Relaxed structures from a DFT study of these cases:
- C on Si's site with added H near the interface of Si3N4 on Si(001)
- C on Si's site near the interface of Si3N4 on Si(001)

They can include metastable forms and reference structures, such as a clean host or a free molecule. Learned potentials proposed many of the starting structures, and made any amorphous part.

A periodic cell (CH19N72Si162, charge -1), relaxed in r2SCAN:
254
Lattice="11.5491 0 0 0 11.5491 0 0.5542 0.4135 28.1478" pbc="T T T"
N 6.871 3.53 0.023
Si 6.567 8.948 0.039
N 11.407 5.027 0.09
N 6.561 10.636 0.114
H 0.126 5.985 0.281
N 4.05 3.931 0.459
N 4.169 0.226 0.569
Si 9.721 0.454 0.797
Si 9.927 4.562 0.977
Si 9.724 8.466 0.968
Si 2.492 3.457 1.141
Si 5.654 3.799 1.211
Si 2.56 11.518 1.234
Si 2.839 7.723 1.33
Si 5.659 11.416 1.409
Si 5.233 7.832 1.554
Si 9.98 2.369 2.216
Si 2.149 5.66 2.343
Si 9.786 6.39 2.38
Si 5.908 5.806 2.516
Si 9.65 10.201 2.486
Si 6.01 1.918 2.577
Si 2.189 9.637 2.576
Si 2.285 1.804 2.703
Si 5.743 9.681 2.933
Si 8.056 2.161 3.731
Si 0.211 6.053 3.697
Si 0.221 2.149 3.786
Si 7.899 6.051 3.788
Si 0.126 9.883 3.766
Si 3.988 5.769 3.894
Si 7.852 9.844 3.968
Si 4.165 1.929 4.057
Si 3.866 9.734 4.223
Si 0.215 4.107 5.112
Si 7.961 4.076 5.131
Si 0.211 7.922 5.135
Si 0.197 0.224 5.194
Si 7.925 0.27 5.238
Si 4.075 3.925 5.308
Si 3.98 7.7 5.325
Si 7.895 7.885 5.269
Si 4.033 0.122 5.498
Si 9.871 4.058 6.527
Si 9.851 0.181 6.607
Si 2.093 4.028 6.574
Si 6.049 4.029 6.572
Si 2.054 7.845 6.625
Si 5.959 7.837 6.613
Si 9.879 7.854 6.565
Si 2.043 0.204 6.697
Si 6.041 0.187 6.693
Si 9.87 2.151 7.929
Si 6.012 2.145 7.993
Si 2.078 2.152 8.003
Si 2.092 5.928 7.973
Si 5.999 5.928 7.974
Si 9.883 5.943 7.955
Si 2.106 9.769 7.985
Si 6.005 9.758 7.985
Si 9.887 9.769 7.956
Si 7.961 2.147 9.308
Si 4.046 2.152 9.318
Si 4.037 5.945 9.31
Si 7.942 5.958 9.296
Si 7.953 9.712 9.302
Si 4.049 9.784 9.324
Si 0.19 2.152 9.385
Si 0.228 5.908 9.389
Si 0.235 9.78 9.4
Si 7.995 11.695 10.541
Si 4.057 0.189 10.63
Si 0.287 0.215 10.715
Si 4.036 4.059 10.717
Si 7.958 4.081 10.685
Si 4.035 7.848 10.706
Si 7.902 7.82 10.736
Si 0.27 4.029 10.822
Si 11.758 7.827 10.758
Si 6.067 11.71 11.826
Si 6.001 4.099 11.993
Si 9.859 11.673 11.965
Si 2.223 0.309 12.118
Si 9.848 4.074 12.095
Si 2.137 7.85 12.132
Si 5.94 7.828 12.099
Si 9.818 7.788 12.112
Si 2.217 4.007 12.237
Si 6.101 2.079 13.117
Si 9.859 2.061 13.26
Si 2.098 9.871 13.345
Si 5.978 9.878 13.27
Si 9.81 9.763 13.357
Si 5.89 5.901 13.539
Si 9.811 5.921 13.598
Si 2.149 5.952 13.596
Si 2.328 2.135 13.742
H 4.922 2.059 14.063
Si 7.924 2.019 14.505
Si 11.741 2.024 14.612
Si 4.054 10.128 14.59
Si 7.864 9.748 14.668
Si 11.715 9.792 14.721
Si 7.805 5.848 14.915
Si 11.765 5.924 14.991
Si 4.018 5.888 15.08
C 3.423 2.161 15.261
Si 4.087 8.245 15.937
Si 7.819 11.733 15.91
Si 11.606 11.731 16.037
Si 3.861 0.525 16.055
Si 7.828 3.736 16.062
Si 11.678 3.791 16.106
Si 7.745 7.876 16.139
Si 11.824 7.981 16.242
Si 3.818 3.548 16.45
H 9.595 9.792 17.137
Si 9.64 0.683 17.288
Si 9.755 3.16 17.273
Si 9.718 8.302 17.299
Si 5.933 11.765 17.304
Si 5.851 8.549 17.427
Si 2.337 8.685 17.393
Si 1.959 11.783 17.408
Si 6.099 3.192 17.601
Si 1.768 3.307 17.735
N 5.948 10.18 18.088
N 2.085 10.239 18.271
N 6.256 1.541 18.443
N 1.574 1.633 18.494
N 2.746 7.439 18.551
N 5.625 7.42 18.738
H 6.383 6.751 18.838
H 6.642 10.18 18.844
N 9.771 4 18.87
N 6.608 4.32 18.912
N 1.296 4.534 18.95
H 11.557 7.189 18.913
N 3.991 5.103 19.424
Si 4.158 6.836 19.394
N 11.103 9.893 19.449
Si 9.895 11.158 19.401
Si 1.332 7.336 19.544
Si 8.186 4.065 19.648
Si 9.797 8.714 19.604
Si 11.298 4.247 19.755
Si 1.219 10.147 19.794
Si 0.746 1.363 20.05
N 8.717 10.072 20.117
Si 6.394 1.679 20.189
Si 5.34 4.291 20.159
N 10.634 0.858 20.252
Si 2.444 4.897 20.252
H 10.016 1.644 20.424
N 7.795 2.621 20.604
N 1.608 8.734 20.563
N 5.078 2.694 20.681
N 0.47 2.921 20.657
N 1.728 6.336 20.823
N 1.563 11.533 20.816
H 3.984 10.241 20.869
N 9.278 7.759 20.983
H 6.111 8.659 21.039
N 8.364 5.049 21.07
N 4.145 7.17 21.179
N 10.927 5.069 21.27
N 5.979 0.557 21.493
Si 2.568 7.724 21.527
N 5.761 5.084 21.646
H 6.503 5.77 21.582
Si 8.332 9.214 21.59
Si 9.57 6.146 21.668
N 6.605 9.212 21.74
N 3.07 4.373 21.804
N 3.974 10.392 21.88
Si 11.229 3.489 22.041
Si 8.276 3.588 21.977
Si 4.872 1.792 22.139
Si 4.272 5.697 22.196
Si 2.636 11.471 22.221
Si 5.687 10.572 22.282
N 3.158 1.571 22.362
N 9.763 2.778 22.371
H 11.592 8.74 22.45
Si 2.491 3.105 22.825
H 11.023 11.567 22.795
N 11.306 7.974 23.05
N 2.411 8.073 23.117
N 0.806 3.042 23.214
N 8.956 9.538 23.224
N 9.276 6.418 23.407
N 7.977 3.81 23.699
N 8.216 0.941 23.849
N 5.434 2.03 23.803
Si 9.812 8.084 23.817
N 2.093 10.835 23.806
N 10.888 11.522 23.805
Si 9.091 2.417 23.892
N 4.213 5.94 23.906
Si 1.101 7.429 23.93
N 6.044 10.822 23.995
N 1.35 5.786 24.094
H 4.436 7.924 24.232
Si 9.224 11.078 24.167
Si 2.666 9.245 24.314
Si 6.582 0.88 24.432
N 3.073 3.523 24.367
H 0.587 5.271 24.521
Si 8.383 5.327 24.466
Si 2.821 5.197 24.738
N 4.3 8.819 24.693
Si 11.976 2.738 24.835
Si 0.795 11.535 24.769
N 7.035 6.3 24.879
Si 5.488 5.637 25.007
N 10.266 2.512 25.062
Si 4.461 2.792 25.055
N 1.406 8.428 25.328
Si 5.556 9.769 25.28
N 1.288 1.482 25.531
N 10.097 8.392 25.546
N 5.236 4.133 25.78
N 8.81 10.833 25.847
N 11.941 4.074 25.907
N 9.112 4.891 25.999
N 11.886 10.711 26.144
N 6.58 1.008 26.179
Si 10.297 3.722 26.241
N 3.926 1.726 26.306
N 6.984 8.837 26.279
Si 11.663 9.032 26.257
Si 8.822 9.221 26.347
Si 6.765 7.072 26.437
N 2.814 5.329 26.481
N 4.753 10.578 26.519
N 5.189 6.514 26.564
Si 2.308 1.712 26.934
Si 5.042 0.634 26.994
H 4.042 10.037 26.994
Si 8.007 11.935 27.021
Si 4.444 5.055 27.063
Si 1.418 4.568 27.157
H 10.232 3.255 27.623
Si 8.59 5.087 27.672
N 7.789 6.582 27.682
Si 12.004 11.071 27.822
N 9.042 1.318 27.896
N 2.064 3.176 27.936
H 3.016 8.322 28.046
N 11.61 9.242 28.026
N 2.046 11.877 27.991
H 7.766 2.976 28.117
H 8.38 7.313 28.067
N 8.85 8.999 28.059

A periodic cell (CH19N72Si162, charge +1), relaxed in HSE06:
254
Lattice="11.5491 0 0 0 11.5491 0 0.5542 0.4135 28.1478" pbc="T T T"
N 6.864 3.524 0.034
Si 6.56 8.936 0.038
N 11.41 5.001 0.103
N 6.544 10.624 0.116
H 0.088 5.975 0.259
N 4.044 3.94 0.461
N 4.152 0.211 0.567
Si 9.707 0.442 0.806
Si 9.927 4.535 0.983
Si 9.722 8.462 0.962
Si 2.489 3.459 1.146
Si 5.643 3.794 1.218
Si 2.546 11.514 1.238
Si 2.819 7.715 1.357
Si 5.638 11.4 1.411
Si 5.214 7.821 1.562
Si 9.961 2.349 2.227
Si 2.127 5.65 2.358
Si 9.773 6.373 2.374
Si 5.888 5.795 2.522
Si 9.633 10.188 2.49
Si 5.986 1.903 2.58
Si 2.165 9.633 2.593
Si 2.266 1.798 2.707
Si 5.718 9.667 2.94
Si 8.031 2.139 3.736
Si 0.179 6.033 3.712
Si 0.196 2.126 3.799
Si 7.88 6.031 3.782
Si 0.095 9.86 3.787
Si 3.966 5.754 3.898
Si 7.83 9.826 3.968
Si 4.142 1.912 4.064
Si 3.842 9.719 4.235
Si 0.173 4.087 5.124
Si 7.927 4.058 5.129
Si 0.156 0.203 5.213
Si 7.893 0.249 5.244
Si 0.153 7.897 5.162
Si 4.042 3.908 5.312
Si 3.945 7.679 5.331
Si 7.857 7.86 5.26
Si 4 0.105 5.509
Si 9.821 4.033 6.538
Si 9.803 0.156 6.632
Si 2.056 4.007 6.573
Si 6.015 4.007 6.571
Si 2.01 7.816 6.625
Si 5.93 7.808 6.61
Si 9.803 7.82 6.598
Si 2.005 0.179 6.704
Si 6.009 0.162 6.7
Si 9.802 2.134 7.947
Si 2.03 2.132 8
Si 5.969 2.126 7.994
Si 2.042 5.902 7.976
Si 5.962 5.902 7.976
Si 9.801 5.898 7.993
Si 2.052 9.736 7.984
Si 5.968 9.724 7.983
Si 9.797 9.74 7.987
Si 3.999 2.129 9.308
Si 7.891 2.132 9.343
Si 3.999 5.925 9.294
Si 4.009 9.726 9.3
Si 11.684 2.133 9.374
Si 7.857 5.893 9.364
Si 11.72 5.879 9.385
Si 7.865 9.708 9.372
Si 11.715 9.717 9.384
Si 7.875 0.167 10.622
Si 11.709 0.162 10.646
Si 4.005 11.684 10.572
Si 3.987 4.047 10.697
Si 4.002 7.806 10.711
Si 7.829 4.011 10.795
Si 11.738 4.01 10.817
Si 7.85 7.778 10.77
Si 11.721 7.777 10.775
Si 5.917 0.176 11.917
Si 2.113 11.712 11.953
Si 9.785 11.664 11.979
Si 5.834 3.996 12.143
Si 9.784 4.05 12.12
Si 2.119 7.775 12.148
Si 5.889 7.769 12.13
Si 9.783 7.76 12.126
Si 2.162 3.999 12.185
Si 9.793 2.044 13.29
Si 2.061 9.818 13.317
Si 5.964 9.828 13.265
Si 2.358 1.985 13.426
Si 5.646 1.992 13.391
Si 9.782 9.747 13.353
Si 5.84 5.867 13.631
Si 9.783 5.902 13.617
Si 2.142 5.887 13.665
C 4.012 1.91 14.513
Si 7.752 2.001 14.508
Si 4.032 10.083 14.536
Si 11.805 1.998 14.575
Si 7.849 9.74 14.671
Si 11.697 9.78 14.704
Si 7.791 5.848 14.949
H 4.018 2.885 15.029
Si 11.743 5.92 15.008
Si 4.001 6.006 15.237
Si 3.991 0.508 15.892
Si 7.854 11.725 15.916
Si 4.093 8.303 15.954
Si 11.62 11.727 16.015
Si 7.824 3.725 16.062
Si 11.715 3.771 16.079
Si 7.755 7.889 16.156
Si 11.815 7.994 16.242
H 9.6 9.828 17.127
Si 1.989 0.304 17.335
Si 9.675 0.679 17.282
Si 9.777 3.135 17.276
Si 9.727 8.338 17.308
Si 5.989 11.793 17.295
Si 3.966 4.322 17.433
Si 5.87 8.602 17.422
Si 2.333 8.732 17.36
Si 6.179 3.235 17.69
Si 1.749 3.323 17.769
N 5.957 10.223 18.096
N 2.145 10.311 18.206
N 6.276 1.575 18.445
N 1.609 1.664 18.472
N 2.752 7.446 18.495
N 5.617 7.462 18.718
N 9.794 3.998 18.863
N 1.27 4.567 18.936
H 11.563 7.223 18.86
H 6.643 10.221 18.857
N 6.682 4.364 18.958
H 6.426 6.908 18.967
N 4.002 5.073 19.229
Si 4.155 6.897 19.361
N 11.158 9.903 19.404
Si 9.948 11.163 19.391
Si 1.338 7.37 19.493
Si 9.844 8.728 19.615
Si 8.242 4.079 19.686
Si 1.272 10.191 19.742
Si 11.291 4.255 19.766
Si 0.787 1.379 20.043
N 8.787 10.087 20.129
N 10.685 0.877 20.219
Si 6.428 1.693 20.206
Si 5.401 4.29 20.167
Si 2.39 4.918 20.248
H 10.061 1.643 20.445
N 1.664 8.764 20.488
N 7.827 2.634 20.614
N 0.515 2.944 20.648
N 5.11 2.712 20.684
N 1.713 6.368 20.782
N 1.616 11.555 20.782
H 4.033 10.31 20.851
N 9.31 7.769 20.982
H 6.174 8.737 20.971
N 8.398 5.056 21.1
N 4.118 7.132 21.118
N 10.945 5.068 21.275
N 6.002 0.574 21.49
H 6.521 5.803 21.545
Si 2.56 7.749 21.496
N 5.753 5.147 21.593
Si 8.378 9.231 21.601
N 3.105 4.393 21.738
Si 9.601 6.165 21.697
N 6.647 9.245 21.714
N 4.008 10.414 21.865
Si 11.256 3.489 22.044
Si 8.323 3.588 21.999
Si 4.901 1.795 22.151
Si 4.271 5.714 22.191
Si 2.667 11.485 22.214
N 3.185 1.589 22.332
Si 5.719 10.585 22.289
N 9.798 2.761 22.369
H 11.596 8.776 22.508
Si 2.519 3.116 22.799
H 11.026 11.575 22.805
N 11.315 7.959 23.035
N 2.42 8.091 23.084
N 0.843 3.059 23.201
N 8.984 9.541 23.23
N 9.295 6.423 23.424
N 8.015 3.806 23.7
N 5.453 2.025 23.804
Si 9.83 8.086 23.832
N 2.104 10.851 23.781
N 10.899 11.531 23.813
N 8.237 0.943 23.863
Si 9.124 2.407 23.902
N 4.232 5.947 23.889
Si 1.12 7.433 23.919
N 6.072 10.819 23.994
N 1.385 5.792 24.075
H 4.438 7.929 24.229
Si 9.241 11.079 24.188
N 3.11 3.535 24.328
Si 2.676 9.263 24.295
Si 6.602 0.875 24.447
H 0.628 5.28 24.522
Si 8.404 5.322 24.485
Si 2.845 5.198 24.739
N 4.308 8.836 24.665
Si 12.01 2.755 24.83
Si 0.812 11.549 24.767
N 7.05 6.287 24.883
Si 5.5 5.639 25.011
N 10.305 2.527 25.055
Si 4.474 2.786 25.056
N 1.413 8.449 25.298
Si 5.57 9.767 25.281
N 1.314 1.493 25.52
N 10.109 8.406 25.547
N 5.233 4.138 25.772
N 11.966 4.096 25.889
N 8.81 10.831 25.856
N 9.125 4.88 26.013
N 11.908 10.721 26.139
N 6.581 1 26.185
Si 10.327 3.727 26.247
Si 11.672 9.047 26.249
N 3.934 1.725 26.303
N 6.987 8.831 26.276
Si 6.775 7.067 26.44
Si 8.825 9.22 26.355
N 2.824 5.327 26.475
N 4.752 10.573 26.508
N 5.195 6.512 26.55
Si 2.318 1.713 26.94
Si 5.042 0.623 26.998
H 4.046 10.028 26.981
Si 8.001 11.927 27.038
Si 4.449 5.054 27.064
Si 1.429 4.567 27.16
H 10.281 3.233 27.624
Si 8.586 5.073 27.683
N 7.792 6.574 27.687
Si 11.998 11.076 27.822
N 9.033 1.313 27.907
N 2.075 3.177 27.933
N 11.6 9.253 28.012
N 2.036 11.884 27.994
H 7.76 2.971 28.133
H 8.382 7.305 28.07
H 2.992 8.31 28.075
N 8.843 8.989 28.06

A periodic cell (CH19N72Si162, net moment 1 μB), relaxed in HSE06:
254
Lattice="11.5491 0 0 0 11.5491 0 0.5542 0.4135 28.1478" pbc="T T T"
N 6.867 3.525 0.038
Si 6.563 8.935 0.041
N 11.411 5.001 0.108
N 6.55 10.622 0.124
H 0.096 5.972 0.268
N 4.046 3.939 0.468
N 4.156 0.208 0.575
Si 9.71 0.443 0.805
Si 9.928 4.539 0.988
Si 9.723 8.461 0.965
Si 2.492 3.46 1.15
Si 5.646 3.795 1.22
Si 2.549 11.513 1.243
Si 2.821 7.718 1.356
Si 5.643 11.399 1.416
Si 5.216 7.824 1.563
Si 9.964 2.354 2.224
Si 2.13 5.654 2.357
Si 9.776 6.378 2.376
Si 5.89 5.799 2.522
Si 9.636 10.192 2.487
Si 5.988 1.907 2.58
Si 2.168 9.634 2.595
Si 2.27 1.801 2.708
Si 5.72 9.668 2.942
Si 8.033 2.152 3.728
Si 0.184 6.044 3.71
Si 0.2 2.14 3.791
Si 7.881 6.041 3.78
Si 0.098 9.87 3.782
Si 3.969 5.764 3.898
Si 7.832 9.836 3.964
Si 4.146 1.923 4.063
Si 3.844 9.728 4.235
Si 0.177 4.098 5.118
Si 7.929 4.069 5.124
Si 0.161 0.219 5.199
Si 7.892 0.264 5.229
Si 0.158 7.91 5.158
Si 4.045 3.919 5.311
Si 3.948 7.69 5.332
Si 7.86 7.872 5.256
Si 4.003 0.118 5.505
Si 9.824 4.049 6.529
Si 9.805 0.182 6.605
Si 2.057 4.021 6.57
Si 6.019 4.021 6.567
Si 2.012 7.832 6.623
Si 5.935 7.825 6.608
Si 9.806 7.839 6.589
Si 2.006 0.196 6.694
Si 6.013 0.179 6.69
Si 9.805 2.148 7.933
Si 2.031 2.145 7.994
Si 5.973 2.139 7.987
Si 2.043 5.917 7.972
Si 5.967 5.917 7.97
Si 9.805 5.916 7.98
Si 5.974 9.747 7.975
Si 2.053 9.759 7.975
Si 9.8 9.777 7.954
Si 4.002 2.143 9.297
Si 7.899 2.149 9.334
Si 4.003 5.945 9.286
Si 7.884 9.745 9.345
Si 4.012 9.752 9.287
Si 11.681 2.151 9.364
Si 7.866 5.914 9.354
Si 11.717 5.902 9.377
Si 11.702 9.753 9.357
Si 4.008 0.157 10.571
Si 7.88 0.19 10.621
Si 11.708 0.184 10.643
Si 3.991 4.061 10.682
Si 4.006 7.837 10.691
Si 7.873 7.821 10.731
Si 11.706 7.822 10.737
Si 7.837 4.028 10.781
Si 11.736 4.026 10.803
Si 5.921 0.205 11.919
Si 2.113 0.192 11.953
Si 9.789 11.683 11.985
Si 5.844 4.024 12.119
Si 9.786 4.063 12.116
Si 2.093 7.821 12.091
Si 5.923 7.814 12.073
Si 9.785 7.775 12.114
Si 2.159 4.027 12.159
Si 9.795 2.063 13.303
Si 2.069 9.84 13.308
Si 5.961 9.85 13.259
Si 2.36 2.02 13.422
Si 5.649 2.026 13.391
Si 9.786 9.757 13.351
Si 5.844 5.934 13.539
Si 9.785 5.912 13.616
Si 2.148 5.952 13.571
C 4.014 1.939 14.509
Si 7.75 2.018 14.523
Si 4.035 10.103 14.55
Si 11.813 2.017 14.586
Si 7.848 9.748 14.667
Si 11.704 9.783 14.699
Si 7.768 5.85 14.919
H 4.019 2.916 15.019
Si 11.774 5.922 14.976
Si 4.005 5.999 15.066
Si 3.995 0.537 15.897
Si 4.088 8.268 15.899
Si 7.853 11.729 15.921
Si 11.629 11.729 16.009
Si 7.797 3.738 16.085
Si 11.75 3.784 16.1
Si 7.75 7.884 16.141
Si 11.828 7.984 16.231
H 9.606 9.815 17.131
Si 1.992 0.292 17.342
Si 9.683 0.688 17.277
Si 9.782 3.156 17.268
Si 9.73 8.322 17.294
Si 5.989 11.782 17.308
Si 5.848 8.575 17.397
Si 2.355 8.704 17.352
Si 3.975 4.334 17.481
Si 6.137 3.217 17.719
Si 1.799 3.302 17.797
N 5.937 10.197 18.08
N 2.153 10.289 18.202
N 6.298 1.541 18.476
N 1.587 1.631 18.488
N 2.764 7.43 18.507
N 5.618 7.441 18.712
H 6.613 10.182 18.848
N 9.8 3.988 18.875
H 6.419 6.851 18.903
H 11.575 7.209 18.871
N 6.683 4.346 18.989
N 1.286 4.545 18.97
N 4.01 5.057 19.331
Si 4.165 6.87 19.374
N 11.162 9.89 19.403
Si 9.948 11.149 19.384
Si 1.351 7.353 19.502
Si 9.85 8.71 19.605
Si 8.245 4.061 19.697
Si 1.28 10.174 19.737
Si 11.301 4.236 19.777
Si 0.774 1.354 20.051
N 8.788 10.066 20.121
N 10.673 0.846 20.248
Si 6.438 1.675 20.224
Si 5.409 4.278 20.206
Si 2.407 4.906 20.278
H 10.049 1.616 20.462
N 1.67 8.753 20.496
N 7.837 2.617 20.637
N 5.123 2.697 20.714
N 0.502 2.914 20.664
N 1.725 6.361 20.801
N 1.616 11.535 20.791
H 4.03 10.278 20.866
N 9.321 7.756 20.986
H 6.173 8.713 20.99
N 8.404 5.043 21.114
N 4.134 7.13 21.14
N 10.953 5.052 21.289
N 6.009 0.559 21.515
Si 2.573 7.742 21.503
N 5.765 5.124 21.646
H 6.524 5.789 21.591
Si 8.384 9.218 21.594
Si 9.608 6.151 21.7
N 6.652 9.23 21.723
N 3.096 4.383 21.782
N 4.01 10.398 21.879
Si 8.324 3.579 22.012
Si 11.257 3.474 22.055
Si 4.904 1.78 22.167
Si 4.274 5.705 22.209
Si 2.666 11.472 22.217
Si 5.723 10.57 22.297
N 3.187 1.574 22.354
N 9.799 2.755 22.394
H 11.599 8.752 22.489
Si 2.518 3.101 22.822
H 11.026 11.577 22.81
N 11.318 7.953 23.043
N 2.422 8.084 23.093
N 0.841 3.044 23.218
N 8.987 9.536 23.23
N 9.295 6.418 23.43
N 8.014 3.799 23.718
N 5.454 2.016 23.823
Si 9.831 8.081 23.831
N 2.105 10.843 23.791
N 10.9 11.527 23.819
N 8.236 0.936 23.875
Si 9.122 2.402 23.919
N 4.228 5.945 23.909
Si 1.122 7.426 23.924
N 6.073 10.807 24.006
N 1.382 5.785 24.091
Si 9.242 11.072 24.189
H 4.432 7.918 24.25
Si 2.675 9.255 24.302
N 3.105 3.524 24.355
Si 6.601 0.866 24.454
H 0.622 5.274 24.53
Si 8.406 5.318 24.49
Si 2.842 5.191 24.75
N 4.305 8.827 24.682
Si 12.006 2.744 24.843
Si 0.813 11.542 24.771
N 7.051 6.282 24.894
Si 5.5 5.633 25.02
N 10.301 2.516 25.077
Si 4.477 2.78 25.07
N 1.413 8.44 25.306
Si 5.569 9.759 25.291
N 1.313 1.484 25.532
N 10.11 8.399 25.55
N 5.236 4.133 25.786
N 11.965 4.087 25.901
N 8.813 10.825 25.86
N 9.129 4.881 26.02
N 11.908 10.715 26.143
N 6.582 0.992 26.194
N 3.936 1.718 26.316
Si 10.326 3.724 26.258
N 6.989 8.826 26.284
Si 11.672 9.041 26.252
Si 6.776 7.062 26.448
Si 8.827 9.215 26.358
N 2.823 5.326 26.487
N 4.757 10.565 26.523
N 5.197 6.509 26.562
Si 2.32 1.708 26.947
Si 5.045 0.617 27.006
H 4.043 10.024 26.989
Si 8.005 11.922 27.041
Si 4.449 5.052 27.072
Si 1.43 4.563 27.167
H 10.278 3.24 27.639
Si 8.59 5.074 27.689
N 7.793 6.573 27.696
Si 12.001 11.072 27.825
N 9.036 1.312 27.908
N 2.077 3.174 27.94
N 11.603 9.249 28.016
N 2.039 11.879 28.001
H 7.76 2.972 28.133
H 8.384 7.305 28.076
H 2.995 8.316 28.074
N 8.845 8.986 28.063
